PbLaFe2O6 (R32, No. 155) by AM05 → magnetization M 0.64 μ_B/atom